First-principles data

## clean Ru(0001) surface, reaction Hf(NMe2)4 → C8H23HfN4* + H* (by C-H scission; Hf(NMe2)4 = tetrakis(dimethylamido)hafnium) at a full inhibitor layer of butyl(dimethylamino)dimethylsilane (bound by SiMe2(nBu)(NMe2) → SiC8H20N* + ½ H2; 1.9 per nm²), less one molecule per cell,, 1.57 nm² surface unit cell, gas-phase pressure of 10 Pa
transition-state theory on optB88-vdW//r²SCAN+rVV10 results
remark: not checked against measurements; a higher saddle may lie on the way; an unconfirmed saddle; the inhibitors move aside, over an unknown barrier; with estimated vibrations
Arrhenius parameter Ea for the rate constant from the adsorbed state at 250 °C: 0.36 eV
base-10 logarithm of the unimolecular rate constant from the adsorbed state in s⁻¹ at 250 °C: 9.6
base-10 logarithm of the reactive sticking coefficient, 250 °C: 0.0

## clean Cu(110) surface, reaction MoCl5 → MoCl4* + Cl* at a full inhibitor layer of butanethiol (bound by BuSH → C4H9S* + ½ H2; 5.6 per nm²), less one molecule per cell,, simulation cell cross-section 1.08 nm²
optB88-vdW//r²SCAN+rVV10 results
remark: not checked against measurements; the inhibitors move aside, over an unknown barrier
ΔE_rxn (separated reactants → adsorbed products): -2.49 eV

## pristine TiN(100), (1,3-cyclohexadiene)(p-cymene)ruthenium adsorbed on a full inhibitor layer of bis(dimethylamino)dimethylsilane (bound by SiMe2(NMe2)2 → SiC4H12N* + C2H6N*; 1.1 per nm²), simulation cell cross-section 1.78 nm²
r²SCAN+rVV10 results
remark: not checked against measurements
energy change on adsorption of the intact molecule (negative if bound): -0.84 eV

## AlN(0001), with NH2 on three in four of the top Al atoms and NH3 on the rest, carrying the product of Mo(MeCp)(CO)2(NO) → Mo(MeCp)(CO)(NO)* + CO, reaction Mo(MeCp)(CO)(NO)* + H2 → MoH(CO)(NO)* + MeCpH, 1.00 nm² surface unit cell, gas-phase pressure of 10 Pa
transition-state theory on optB88-vdW//r²SCAN+rVV10 results
remark: not checked against measurements; other bonds change too; the adsorbed and transition states count from slightly different forms of the surface; the polar slab has an unscreened field; the reference surface relaxed to a lower form
log10(net TOF / s⁻¹) at 150 °C, without competing reactions: -14.0
log10(net TOF / s⁻¹) at 250 °C, without competing reactions: -10.3
log10(net TOF / s⁻¹) at 350 °C, without competing reactions: -8.0
log10(net TOF / s⁻¹) at 450 °C, without competing reactions: -6.4

## clean W(110) surface, reaction Hf(OiPr)4 → C12H27HfO4* + H* (by C-H scission; Hf(OiPr)4 = tetraisopropoxohafnium) at a full inhibitor layer of butanethiol (bound by BuSH → C4H9S* + ½ H2; 6.1 per nm²), 1.48 nm² surface unit cell, gas-phase pressure of 10 Pa
transition-state theory on optB88-vdW//r²SCAN+rVV10 results
remark: not checked against measurements; from a constrained structure, not a true saddle; the inhibitors move aside, over an unknown barrier; with estimated vibrations
Arrhenius parameter Ea for the rate constant from the adsorbed state at 250 °C: 4.65 eV
base-10 logarithm of the unimolecular rate constant from the adsorbed state in s⁻¹ at 250 °C: -35.1
base-10 logarithm of the reactive sticking coefficient, 250 °C: -46.3

## non-crystalline HfO2 with an areal fluorine density of 6.7 atoms nm⁻², MoO2Cl2 adsorbed on a full inhibitor layer of (dimethylamino)trimethylsilane (bound by SiMe3(NMe2) + F* → C2H6N* + SiC3H9F; 2.5 per nm²), less one molecule per cell,, simulation cell cross-section 1.19 nm²
ωB97M-V//r²SCAN+rVV10 results
remark: not checked against measurements; one patch of a glass that a learned potential made; the slab has a lower form
energy change on adsorption of the intact molecule (negative if bound): -1.35 eV

## OH-terminated α-cristobalite SiO2(101) (single silanols, 4.9 OH/nm²), reaction O-H* + Ru(tmm)(CO)3 → O-Ru(CO)3(tmm·H)* (Ru(tmm)(CO)3 = tricarbonyl(trimethylenemethane)ruthenium), simulation cell cross-section 1.63 nm²
HSE06-D3(BJ)//r²SCAN+rVV10 results
remark: not checked against measurements
ΔE_rxn (separated reactants → adsorbed products): -0.65 eV

## clean Mo(110) surface, reaction AlCl3 → AlCl2* + Cl* at a full inhibitor layer of butanethiol (bound by BuSH → C4H9S* + ½ H2; 5.9 per nm²), less one molecule per cell,, simulation cell cross-section 1.54 nm²
optB88-vdW//r²SCAN+rVV10 results
remark: not checked against measurements; the top may be a constrained point on the way into the layer
energy of the transition state with respect to the separated reactants: 0.01 eV
ETS(inhibited) − ETS(uninhibited), each at its best site: 2.42 eV

## non-crystalline RuO2 skin on Ru(0001) carrying 3.8 OH groups per nm² (native oxide of ruthenium, modelled), reaction C5H7O2* + H* → Hacac at a full inhibitor layer of acetylacetone (enol) (bound by Hacac + OH* → C5H7O2* + H2O; 2.5 per nm²), simulation cell cross-section 1.57 nm²
optB88-vdW//r²SCAN+rVV10 results
remark: r2SCAN+rVV10 missed its lab check on layers' densities and losses; a higher saddle may lie on the way; a structure isn't fully relaxed; its electronic state is in doubt; one patch of a glass that a learned potential made; other bonds change too
energy barrier: 2.38 eV

## Si(100)-(2×1):Cl with one Cl per dimer atom, reaction SnCl4 → SnCl3* + Cl* (opening one of the surface's Si-Si bonds), simulation cell cross-section 1.18 nm²
rev-vdW-DF2//r²SCAN+rVV10 results
remark: not checked against measurements
ΔE_rxn (separated reactants → adsorbed products): 1.06 eV

## wurtzite CoO(0001) with 5.7 bridging OH per nm² (a model of native cobalt oxide), reaction O-H* + Hf(NO3)4 → O-Hf(NO3)3* + HNO3, simulation cell cross-section 1.40 nm²
rev-vdW-DF2//r²SCAN+rVV10 results
remark: r2SCAN+rVV10 missed its lab check on barriers; a lower path may exist; includes a rearrangement of the surface; the adsorbed molecule has a nearly broken bond; this method nearly closes the oxide's gap
surface reaction barrier starting from the adsorbed state: 1.18 eV